First-principles data

* zinc blende Ge0.5Si0.5 (F-43m, no. 216), ruthenium-on-germanium substitution, ordered structure, neutral charge state, defect concentration 1×10²⁰ cm⁻³: HSE06 (partly with r2SCAN force constants) + T-matrix and Boltzmann transport (remark: the same calculation in r2SCAN missed its lab check; from a small supercell, whose images affect the defect strongly; the real, disordered material conducts heat much less well) κL at 200 K 119 W/(m K), κL at 400 K 64.3 W/(m K), κL at 600 K 45.6 W/(m K)
* diamond-cubic Ge (Fd-3m, no. 227), interstitial zinc, net spin moment: 1 μB for charge +1, 0 μB for charge 0: HISS (remark: this method missed its lab check) (+1/0) CTL above the VBM 0.65 eV, (+1/0) CTL below the CBM 0.42 eV